TiMoS2Se2 in P-6m2, neutral S-on-Se antisite, 24-atom cell, from the pure elements / LDA (remark: doubtful: it includes the strain energy of another functional's geometry) / defect formation enthalpy ΔH_f: -0.53 eV
L12 Cu3Pd(111) surface, 6.3 Å film / PBEsol / E_surf: 1.65 J m⁻²